DFT results

PBEsol gives orthorhombic Pd₁₁PtAl₄ (Amm2) a DOS near EF (about ±0.4 eV) of 0.621 states/eV per atom and a mixing energy relative to Pt₃Al and Pd₃Al in the P4/mbm structure of -3.005 meV atom⁻¹.

AM05 gives substitutional silver on the palladium site (AgPd) (10-fold site) in tetragonal Pd₂GeSi (P4mm) (1/16 substitution) a DOS near EF (about ±0.4 eV) of 0.324 states/eV per atom.

MS-B86bl gives a neutral aluminum interstitial (Alᵢ) in trigonal Al₃N₂As (P3m1) (cell size N_atoms = 48) a DOS near EF (about ±0.4 eV) of 0.124 states/eV per atom.

HSE06 predicts that Mo2Ir3Pt3 (Pm) has a DOS near EF (about ±0.4 eV) of 0.678 states/eV per atom.